clean (111) surface of copper, C atom (bonded to H, N and C; one of 2 alike) of intact adsorbed pyridine, surface coverage 1.14 nm⁻² by RPBE ΔSCF on r2SCAN+rVV10 geometries (remark: not checked against measurements) => core-level C 1s binding-energy shift (relative to C bonded to H, N and C in gaseous pyridine, after adding the adsorbate-free surface's work function) -1.40 eV
OH-terminated amorphous HfO2 (6.7 OH nm⁻²), reaction [C2H5O]* + HfCl4 → Cl* + [C2H5O]HfCl3 at a full inhibitor layer of ethanol (bound by EtOH + OH* → C2H5O* + H2O; 5.9 per nm²), supercell area of 1.19 nm² by HSE06-D3(BJ)//r2SCAN+rVV10 (remark: not checked against measurements; one patch of a glass that a learned potential made) => ΔEr for non-interacting reactants going to non-interacting products -0.37 eV
In-Ga-Zn oxide (amorphous, 1:1:4 metal atomic ratio), O atom (neighbours Ga at 1.85 Å (which has 3 O), Ga at 1.86 Å (4 O), Zn at 2.01 Å (4 O); 3.22 Å from the defect) at an O vacancy holding one H (charge 0; as H on metal; the missing O was bonded to 1 Ga and 2 Zn; nearest metals Ga at 1.8 Å, Zn at 1.9 Å, Zn at 2.1 Å, Zn at 3.2 Å and Zn at 3.2 Å) by HSE06 on r2SCAN geometries (remark: not checked against measurements; a learned potential made the glass; this form is never the stable one in HSE06) => ¹⁷O a_iso -45.1 MHz, smallest-magnitude ¹⁷O A-tensor principal component -30.5 MHz, ¹⁷O hyperfine tensor eigenvalue of second-largest magnitude -30.8 MHz, principal value of A(¹⁷O) with the largest magnitude -73.9 MHz
α-cristobalite SiO2(101) with 4.9 single silanols per nm², reaction O-WCl4* + AlHMe2 → O-WHCl3* + AlMe2Cl (ligand swap with a co-reactant; following O-H* + WCl5 → O-WCl4* + HCl; the grafted W is bonded to one O and one OH of the surface), 1.63 nm² cell by HSE06-D3(BJ)//r2SCAN+rVV10 with a ωB97M-V cluster correction (remark: not checked against measurements) => energy change on going from the separated reactants to the separated products -0.84 eV, reaction energy to the adsorbed product state, referenced to the separated reactants, before desorption -1.98 eV, energy cost of desorbing the gaseous product from the surface 1.14 eV